Computed values

| compound | symmetry | case | method | remark | result |
|---|---|---|---|---|---|
| MgZnO2 (Pmc21) with Mo on 3.12% of the Mg sites (6.6×10²⁰ cm⁻³) | - | ordered alloy, periodic array of neutral dopants, at the undoped r2SCAN lattice, site symmetry 1, no spin-orbit coupling | TASK on r²SCAN geometries | not checked against measurements; another form is close in energy, and other methods may prefer it; dopant states pin the Fermi level, so the carrier count is an estimate | ΔE_VBM (doped minus undoped, host cores aligned) -0.019 eV; Bloch spectral weight of the VB edge 94 %; Mo character at the top of the valence band 0.1 %; Ev(minority spin) − Ev(majority spin) 0.009 eV; ΔEC on doping (host-core aligned) -0.028 eV; spectral weight retained by the conduction band edge 82 % |
| surface reaction HCOOH(ads) → CHOH(ads) + O(ads) on Cp-covered Ru(10-15) (1.8 Cp nm⁻²) | - | 1.69 nm² cell | r²SCAN+rVV10//rev-vdW-DF2 | not checked against measurements | reaction energy with each species adsorbed separately -0.92 eV |
| low-density amorphous InGaZnO4 (4.75 g/cm³) | - | In atom (neighbours O at 2.03, 2.12, 2.13 and 2.29 Å; H at 1.88 Å; nearest metal In at 3.10 Å; 1.88 Å from the defect) at an O vacancy holding one H (charge 0; as H on metal; the missing O was bonded to 3 In; nearest metals In at 2.3 Å, In at 2.3 Å, In at 3.0 Å, Zn at 3.2 Å and Ga at 3.2 Å) | LAK on r²SCAN geometries | not checked against measurements; a learned potential made the glass; the isotropic part lacks core polarization; this form is never the stable one in HSE06 | isotropic part of the ¹¹⁵In hyperfine tensor -62.2 MHz; smallest-magnitude principal value of the ¹¹⁵In hyperfine tensor -57.0 MHz; ¹¹⁵In hyperfine coupling tensor principal component (intermediate in magnitude) -63.9 MHz; strongest principal hyperfine coupling to the indium-115 nucleus -65.7 MHz |
| clean (111) surface of platinum | - | C atom (in CH3; bonded to 3 H, and to Pt of the surface) of the adsorbed product of the step GaMe3 → GaMe2* + Me*, coverage 0.94 per nm² | RPBE ΔSCF on r²SCAN+rVV10 geometries | not checked against measurements; the program warned about the relaxation's electronic state; the product may have lower forms | chemical shift ΔEb of the C 1s core level, vacuum-referenced by adding the adsorbate-free surface's work function, relative to C bound to 3 H and Ga in an isolated Ga(CH3)3 molecule -1.01 eV |
| α-cristobalite SiO2(101) with 4.9 single silanols per nm² | - | band of the umbrella of CH3 bonded to two Al (one mode per cell) at the reacting site after the step O-SiMe3* + Al2Me6 → O-Al2Me5* + SiMe4 (earlier: SiMe3(NMe2) binds at O-H and loses NMe2 as HNMe2), 1.6 nm² cell | PBEsol | not checked against measurements; the product may have lower forms | infrared intensity I⊥ (per cell, field perpendicular to the surface plane) 7.9 km/mol |
| Ga-Zn-O in the amorphous phase (Ga:Zn at. ratio 2:1) | - | O atom (bonded to 2 Ga and 1 Zn; 3.24 Å from the defect) at an O vacancy (charge +2; the missing O was bonded to 2 Ga and 1 Zn; nearest metals Ga at 1.9 Å, Ga at 2.2 Å, Zn at 2.5 Å, Ga at 3.4 Å and Ga at 3.5 Å) | LAK on r²SCAN geometries | such values missed their lab check; a learned potential made the glass | oxygen-17 quadrupolar coupling C_Q 4.76 MHz |
| zinc-blende ZnS | F-43m | Ti_Zn, in its lowest form at each charge | HSE06 | not checked against measurements | change in charged-state formation energy at EF = VBM, q = +1, hydrostatic ΔV/V = -1.5% 59 meV; change in charged-state formation energy at EF = VBM, q = +1, hydrostatic ΔV/V = +1.5% -57 meV; formation energy relative to the unstrained crystal at -2% biaxial strain in the (001) plane, most stable orientation, defect charge +1, Fermi energy at the valence band edge 89 meV; formation energy relative to the unstrained crystal at +2% biaxial strain in the (001) plane, most stable orientation, defect charge +1, Fermi energy at the valence band edge 10 meV; strain-induced shift in formation energy for the lowest-energy defect orientation, uniaxial stress along [110], -1% strain, q = +1, EF = E_VBM 51 meV; strain-induced shift in formation energy for the lowest-energy defect orientation, uniaxial stress along [110], +1% strain, q = +1, EF = E_VBM 5 meV |
| ordered Mg0.5Zn0.5O | Pmc2_1 | Re_Zn, an ordered alloy | DD-RSH-CAM | - | Re–O nearest-neighbour bond length for charge +1 1.90 angstrom; displacement of Re from the lattice site in charge state +1 0.43 angstrom; Re–O nearest-neighbour bond length for charge 0 1.83 angstrom; displacement of Re from the lattice site in charge state 0 0.44 angstrom; Re–O nearest-neighbour bond length for charge -1 1.82 angstrom; displacement of Re from the lattice site in charge state -1 0.49 angstrom |